ωB97X-D3(BJ) gives the transition state of the gas-phase oxygen transfer IrCl(CO)2 + N2O → IrOCl(CO)2 + N2 (triplet path) a r_N–O (breaking bond) of 1.59 angstrom, a Mayer bond order of the breaking N–O bond of 0.68, an incipient Ir–O bond distance of 2.15 angstrom and a Mayer bond index for the forming Ir-O bond of 0.56.